DFT results

Task: estimate the hybrid DFT (HSE06) result for interstitial O in amorphous In-Ga-O with an In/Ga atomic ratio of 1/5 (mean over 3 sites with 1 In + 2 Ga around the defect's anion, Fermi level at the conduction band minimum, against ½O2) (remark: a learned potential made the glass; not checked against measurements, and a related check on crystals missed).
Answer: E_form, charge state -2 -1.44 eV

Q: What does B2GP-PLYP-D3(BJ)//ωB97X-D3(BJ) give for the gas-phase dissociative electron attachment e⁻ + TiCl3(OiPr) → TiCl2(OiPr) + Cl⁻ (remark: not checked against measurements)?
A: The thermochemical threshold Eth(0 K) is 0.66 eV.

Task: estimate the DFT (r2SCAN) result for an O dangling bond (backed by one Si) with added H near the interface of SiO2 on Si(001) (model 2) (3.8 Å into the amorphous SiO2 from interface 2) (remark: one site in one model; shallow levels aren't counted; a lower structure may be missing).
Answer: q for all EF within the Si band gap 0.00 e

Q: What does binary-encounter-Bethe (BEB) theory on Hartree-Fock orbitals with an ωB97M-V threshold give for gaseous GeMe(OMe) (name: methoxo(methyl)germanium) (remark: not checked against measurements)?
A: The σ_max (total electron-impact ionization) is 10.8 Å² and the electron energy at the peak of the ionisation cross section is 72 eV.

Q: What does RPBE on r2SCAN+rVV10 geometries give for a shorted capacitor of tetragonal (P4mm) BaTiO3 (001) between Ag(001) electrodes (16 cation planes thick, ending in TiO2 below and BaO above, fcc Ag strained to fit the film, abrupt single-domain model, polarized toward the top interface) (remark: the same calculation in HSE06 missed its lab check; carriers spilled into the film in r2SCAN+rVV10, so barriers and fields reflect a pinned band edge, not the interface)?
A: The EC − EF at the interface that the polarisation points away from is -0.10 eV, the electron barrier height for polarization directed toward the interface is -0.10 eV, the hole barrier height for polarization directed away from the interface is 2.00 eV and the hole barrier Φh at the interface with positive bound polarization charge is 2.01 eV.

Q: What does ωB97X-D3(BJ) give for gaseous Nb(NtBu)H3⁻ (doublet, anion of: (tert-butylimido)trihydridoniobium)?
A: The ZPVE is 3.845 eV.

Task: estimate the PBE0-D3(BJ)//ωB97X-D3(BJ) result for the gas-phase ion-pair formation e⁻ + Sc(MeCp)3 → Sc(MeCp)2⁺ + MeCp⁻ + e⁻ (remark: not checked against measurements).
Answer: thermochemical threshold Eth(0 K) 6.30 eV

Q: What does PBE0-D3(BJ)//ωB97X-D3(BJ) give for the gas-phase dissociative electron attachment e⁻ + Hf(OMe)4(CO) → Hf(OMe)3(CO) + OCH3⁻ (remark: not checked against measurements)?
A: The thermochemical threshold Eth(0 K) is 2.72 eV.

Task: estimate the r2SCAN+rVV10//rev-vdW-DF2 result for *CH3CH2C(O)CHCHCHC → *CH3CH2C(O)CHCCHC + *H over Ru(0001) (remark: not checked against measurements).
Answer: ΔE_rxn (species adsorbed separately) -0.30 eV

Task: estimate the r2SCAN ΔSCF on r2SCAN+rVV10 geometries result for a Cl atom (in BCl2; bonded to B; one of 2 alike) of reacted BCl3 (split into BCl2 (on O) and Cl (on Si)) on am-SiO2 with a surface F concentration of 4.1 at./nm² (coverage 0.69 per nm²) (remark: its lab check passed, but had no case like this; one small patch, and a learned potential made the glass; the surface is metastable, as it has a lower form; other products may be lower).
Answer: chlorine 2p3/2 ionisation energy referred to the adsorbate-free surface's vacuum level after calibration against a single measured line 206.30 eV

Task: estimate the hybrid DFT (HSE06) result for a gallium-on-nitrogen antisite (Ga_N) in wurtzite GaN (charge 0, spin 1, about C3v symmetry, nucleus: N with 4 Ga at 1.93 to 1.97 Å, 3.25 Å from the atom with the most spin, mean of 6 alike).
Answer: ¹⁴N HFC principal value Aii (lowest in magnitude) 8.56 MHz, principal component of A(¹⁴N) with the second-largest magnitude 8.59 MHz, largest-magnitude principal value of the ¹⁴N hyperfine tensor 14.0 MHz and part of the ¹⁴N hyperfine constant a_iso due to core-electron spin polarization -1.62 MHz

Task: estimate the PBE0-D3(BJ)/SMD//B3LYP-D4 result for the aqueous-phase reaction of Al(OH)2(OAl(OH)2(H2O))(H2O) with HCl to give AlCl(OH)2(H2O) and Al(OH)3(H2O) (undissociated molecules at 1 mol/L in pure water, no explicit solvent) (remark: checked against only a few measurements).
Answer: ΔG_rxn at 25 °C 1.4 kJ/mol